Simulation summary

clean ruthenium (0001) surface, reaction C6H17N2Si* → CH2* + C5H15N2Si* at a full inhibitor layer of bis(dimethylamino)dimethylsilane (bound by SiMe2(NMe2)2 → SiC6H17N2* + ½ H2; 1.9 per nm²), 1.57 nm² surface unit cell; transition-state theory on rev-vdW-DF2//r2SCAN+rVV10 (remark: r2SCAN+rVV10 missed its lab check on layers' densities and losses; the products may lie far above their lowest places; with estimated vibrations); log10 of the backward rate constant (s⁻¹) at 250 °C: 6.8
wurtzite ZnO(0001) surface hydroxylated with 5.6 OH/nm² at bridging sites, reaction HfCl4 → HfCl3* + Cl* at a full inhibitor layer of (dimethylamino)trimethylsilane (bound by SiMe3(NMe2) + H* → SiC3H9* + C2H7N; 2.8 per nm²), A = 1.44 nm², P = 10 Pa; transition-state theory on ωB97M-V//r2SCAN+rVV10 (remark: not checked against measurements; the polar slab has an unscreened field; with estimated vibrations); log10(k/s⁻¹) from the adsorbed state at 250 °C: 2.9
bare Cu(100), reaction Ru(EtCp)2 → C14H17Ru* + H* (by C-H scission; Ru(EtCp)2 = bis(ethylcyclopentadienyl)ruthenium) at a full inhibitor layer of aniline (bound by aniline → C6H6N* + ½ H2; 3.9 per nm²), 1.01 nm² cell, gas at 10 Pa; transition-state theory on r2SCAN+rVV10 (remark: not checked against measurements; assumes that the H is carried off; crowded by its periodic images; with estimated vibrations); lg(r_net / s⁻¹) per site, competing pathways excluded, T = 150 °C: -23.3; lg(r_net / s⁻¹) per site, competing pathways excluded, T = 250 °C: -19.0; lg(r_net / s⁻¹) per site, competing pathways excluded, T = 350 °C: -16.1
bare amorphous HfO2, reaction Mo(CO)6 → Mo(CO)5* + CO, 1.19 nm² cell; HSE06-D3(BJ)//r2SCAN+rVV10 (remark: not checked against measurements; one patch of a glass that a learned potential made); reaction energy from the separated reactants to the adsorbed products: -0.87 eV; energy of the separated products relative to the separated reactants: -0.57 eV; E_des of the gaseous product: 0.30 eV
clean cobalt (0001) surface, reaction Ru(EtCp)2 → Ru(EtCp)* + EtCp* (Ru(EtCp)2 = bis(ethylcyclopentadienyl)ruthenium) at a full inhibitor layer of butylphosphonic acid (bound by BuPO3H2 → PC4H10O3* + ½ H2; 5.4 per nm²), less one molecule per cell,, 1.47 nm² surface unit cell; optB88-vdW//r2SCAN+rVV10 (remark: not checked against measurements; a surface atom is drawn up, over an unknown barrier; from a constrained structure, not a true saddle); ΔE‡ relative to the separated reactants: 4.44 eV; E_a from the adsorbed state: 5.41 eV; E_TS(inhibited) − E_TS(uninhibited), each at its best site: 4.89 eV
low-cristobalite SiO2(101) carrying 4.9 Si-H moieties per nm², reaction Si-H* + Ru(PhEt)(Et-chd) → Si-Ru(Et-chd)(PhEt·H)* (Ru(PhEt)(Et-chd) = (1-ethyl-1,4-cyclohexadiene)(ethylbenzene)ruthenium), 1.63 nm² surface unit cell; ωB97M-V//r2SCAN+rVV10 (remark: r2SCAN+rVV10 missed its lab check on barriers; a lower path may exist); E_a from the adsorbed state: 1.60 eV; ΔE‡ relative to the separated reactants: 0.85 eV; largest on-path barrier, referenced to a local minimum along the path: 1.74 eV
hydroxylated m-ZrO2(-111) with 4.5 bridging OH/nm², reaction Mo(cht)(CO)3 → Mo(cht)(CO)2* + CO (Mo(cht)(CO)3 = tricarbonyl(cycloheptatriene)molybdenum), A = 1.33 nm², P = 10 Pa; transition-state theory on rev-vdW-DF2//r2SCAN+rVV10 (remark: this method missed its lab check on sticking probabilities; a lower, reacted state exists; includes a rearrangement of the surface; the saddle may be that of another motion; with estimated vibrations); Arrhenius E_a of the reaction from the adsorbed state at 250 °C: 1.92 eV; log10(k/s⁻¹) from the adsorbed state at 250 °C: -5.8
clean TiN(100), Mo(CO)6 adsorbed on a full inhibitor layer of pivalic acid (bound by tBuCOOH → C5H9O2* + ½ H2; 3.9 per nm²), A = 1.78 nm², P = 10 Pa; transition-state theory on optB88-vdW//r2SCAN+rVV10 (remark: not checked against measurements; its electronic state is in doubt; the reference layer relaxed to a lower form; with estimated vibrations); log10 of the equilibrium fractional coverage by the intact molecule at 250 °C, ignoring reactions: -8.3
clean tungsten (110) surface, reaction [C4H9S]* + TaCl5 → Cl* + [C4H9S]TaCl4 at a full inhibitor layer of butanethiol (bound by BuSH → C4H9S* + ½ H2; 6.1 per nm²), less one molecule per cell,, 1.48 nm² surface unit cell; optB88-vdW//r2SCAN+rVV10 (remark: not checked against measurements; other bonds change too; the reference layer relaxed to a lower form); energy of the separated products relative to the separated reactants: 1.20 eV
Cu2O(100) with a bridging OH density of 5.6 nm⁻², as a model of the native oxide on Cu, HfCl4 adsorbed on a full inhibitor layer of bis(dimethylamino)dimethylsilane (bound by SiMe2(NMe2)2 + H* → SiC4H12N* + C2H7N; 1.4 per nm²), less one molecule per cell,, 1.43 nm² surface unit cell; r2SCAN+rVV10; d_min(Cl_molecule–H_surface): 2.30 Å; height of the precursor Hf atom above the topmost heavy atom of the undisturbed layer: -1.2 Å
wurtzite CoO(0001) with 5.7 bridging OH per nm² (a model of cobalt's native oxide), tetrakis(dimethylamido)hafnium adsorbed on a full inhibitor layer of butylphosphonic acid (bound by BuPO3H2 → PC4H10O3* + H*; 2.8 per nm²), 1.40 nm² cell; transition-state theory on optB88-vdW//r2SCAN+rVV10 (remark: not checked against measurements; this method nearly closes the oxide's gap; with estimated vibrations); activation energy for molecular desorption from the Arrhenius equation at 250 °C: 1.23 eV; log10(k_des/s⁻¹) for molecular desorption at 150 °C: 4.4; log10(k_des/s⁻¹) for molecular desorption at 250 °C: 7.3; log10(k_des/s⁻¹) for molecular desorption at 350 °C: 9.1
amorphous InGaZnO4 with 6.9 OH per nm², reaction Ru(PhEt)(Et-chd) → Ru(PhEt)* + Et-chd (Ru(PhEt)(Et-chd) = (1-ethyl-1,4-cyclohexadiene)(ethylbenzene)ruthenium), 1.16 nm² cell, gas at 10 Pa; transition-state theory on HSE06-D3(BJ)//r2SCAN+rVV10 (remark: not checked against measurements; one patch of a glass that a learned potential made; the slab has a lower form; with estimated vibrations); activation energy from the local Arrhenius slope for gaseous product desorption at 250 °C: 0.84 eV; log10(k_des/s⁻¹) of the gaseous product at 250 °C: 6.3